Calculated properties

* product complex of the gas-phase reaction HfCpCl3 + Si(NH2)4 → Hf(NH2)CpCl2 + SiCl(NH2)3, singlet; second reactant: a molecular model of an amino group; surface modeled: silicon nitride: ωB97X-D3(BJ) entropy at 298 K and 1 bar relative to the separated reactants -232.9 J/(mol K), Hf-N distance (additional bond between the two reactants) 2.35 Å, Hf-N Mayer bond order (additional bond between the two reactants) 0.54, total Hirshfeld charge on the first reactant's atoms -0.28 e
* post-reaction complex of the ligand exchange IrCl(CO)₃ + Zn(C₂H₅)₂ → Ir(C₂H₅)(CO)₃ + Zn(C₂H₅)Cl in the gas phase, 2S+1 = 1: ωB97X-D3(BJ) entropy at 298 K and 1 bar relative to the separated reactants -177.5 J/(mol K), Ir-Zn distance (additional bond between the two reactants) 2.64 Å, Ir-Zn Mayer bond order (additional bond between the two reactants) 0.31, total Hirshfeld charge on the first reactant's atoms -0.06 e
* product-complex minimum on the gas-phase potential energy surface for the protolysis HfF₄ + HCl → HfClF₃ + HF, 2S+1 = 1: ωB97X-D3(BJ) entropy at 298 K and 1 bar relative to the separated reactants -112.1 J/(mol K), total Hirshfeld charge on the first reactant's atoms -0.01 e
* encounter complex of Co(CH₂CHCH₂)(CO)₂ and Si₂H₆ en route to the oxidative-addition product Co(CH₂CHCH₂)(SiH₃)₂(CO)₂ in the gas phase, 2S+1 = 1: ωB97X-D3(BJ) entropy at 298 K and 1 bar relative to the separated reactants -168.7 J/(mol K), Co-H distance (additional bond between the two reactants) 1.51 Å, Co-H Mayer bond order (additional bond between the two reactants) 0.50, total Hirshfeld charge on the first reactant's atoms 0.09 e
* reactant complex of the gas-phase oxidative addition Ir(EtCp) + HI → IrH(EtCp)I, triplet spin state: ωB97X-D3(BJ) entropy at 298 K and 1 bar relative to the separated reactants -139.2 J/(mol K), total Hirshfeld charge on the first reactant's atoms -0.19 e, net spin population on the first reactant's atoms 1.88
* intermediate of the gas-phase ligand exchange MoHCp(CO)3 + AlH3 → MoH2(CO)3 + AlH2Cp, in the singlet state, with the new bonds and those yet to be cleaved: ωB97X-D3(BJ) entropy at 298 K and 1 bar relative to the separated reactants -147.5 J/(mol K), Mo-Al distance (additional bond between the two reactants) 2.57 Å, Mo-Al Mayer bond order (additional bond between the two reactants) 0.51, Mo-H distance (additional bond between the two reactants) 1.89 Å, Mo-H Mayer bond order (additional bond between the two reactants) 0.40, total Hirshfeld charge on the first reactant's atoms 0.01 e
* reactant complex (RC) of the protolysis IrCl(CO)₃(g) + HCOOH(g) → Ir(HCOO)(CO)₃(g) + HCl(g), 2S+1 = 1: ωB97X-D3(BJ) entropy at 298 K and 1 bar relative to the separated reactants -142.6 J/(mol K), total Hirshfeld charge on the first reactant's atoms 0.06 e
* product complex of the gas-phase reaction Ru(C2H5)Cp(CO)2 + Si(NH2)4 → Ru(NH2)Cp(CO)2 + Si(NH2)3(CH2CH3), singlet; second reactant: a molecular model of an amino group; surface modeled: silicon nitride: ωB97X-D3(BJ) entropy at 298 K and 1 bar relative to the separated reactants -154.9 J/(mol K), total Hirshfeld charge on the first reactant's atoms 0.17 e